DFT results

[DFT (LDA)] 2H-tungsten diselenide: incompressibility = 64 GPa; vs experiment: bulk modulus = 72 GPa
[r²SCAN+rVV10] rhombohedral graphite (carbon), under biaxial strain of +2% in the (0001) plane, other dimensions fixed: E_strained − E_unstrained = 26.36 meV atom⁻¹, average in-plane stress (tensile positive) = 23.43 GPa
[DFT-PBEsol] rock-salt vanadium monocarbide [#225]: lattice parameter a = 4.129 angstrom, density = 5.939 g cm⁻³, average nearest-neighbor distance = 2.065 angstrom, min. C–1NN distance = 2.065 angstrom, longest C bond length in the first coordination shell = 2.065 angstrom; vs experiment: a = 4.16 Å, density = 5700 kg/m³
[DFT-PBE] Ag₂CuSn [#12], at 0.5 GPa: D(E) averaged from about 0.2 eV below to about 0.2 eV above EF = 0.280 states/eV per atom, ⟨vF⟩ = 9.429 10⁵ m/s
[DFT (LDA)] CuCo₂BiO₄ [#12], at 5 GPa (remark: doubtful): D(E) averaged from about 0.2 eV below to about 0.2 eV above EF = 0.334 states/eV per atom
[DFT-PBEsol] PbSn₄S₅ [#139], uniaxial strain ∥ [001]: -1%: cell volume per atom = 23.9 Å³ per atom
[DFT (LDA)] PdNi₇ [#47], +1.5% biaxial strain parallel to (001): D(E) averaged from about 0.2 eV below to about 0.2 eV above EF = 1.813 states/eV per atom, spin polarization around the Fermi energy = -78.93 %, largest on-site spin moment = 0.684 μB
[DFT-r2SCAN] PdNi₃Ge₂Si₂ [#6], +1.5% biaxial strain parallel to (010): D(E) averaged from about 0.2 eV below to about 0.2 eV above EF = 0.292 states/eV per atom, E_strained − E_unstrained = 3.091 meV atom⁻¹, average in-plane stress (tensile positive) = 1.906 GPa